1. rhombohedral lanthanum aluminum oxide (R-3c), point defect Nb_La: r2SCAN (remark: the spin is unsure) local moment on the Nb atom (charge -1, in its PAW sphere) 0.81 μB
2. BiSbTe3 (P2/m), point defect Nb_Sb, ordered alloy: r²SCAN+rVV10 (remark: the spin is unsure) local moment on the Nb atom (charge -1, in its PAW sphere) 1.76 μB